{"formula": "RuSr2", "sg": "No. 225", "xc": "r2SCAN", "a-axis lattice constant [Å]": 7.218, "mass density [g/cm^3]": 4.880, "mean nearest-neighbour (NN) spacing [Å]": 3.126, "average distance from Ru to its 8 nearest neighbors [Å]": 3.126}
{"formula": "Al4V4Nb3Ta", "sg": "No. 25", "case": "(001) in-plane biaxial strain of -0.5%", "xc": "r2SCAN", "a-axis lattice constant [Å]": 4.909, "cell length b [Å]": 5.105, "unit cell dimension c [Å]": 7.387, "mass density [g/cm^3]": 6.920, "mean nearest-neighbour (NN) spacing [Å]": 2.639, "shortest Al–neighbor distance in the first coordination shell [Å]": 2.549}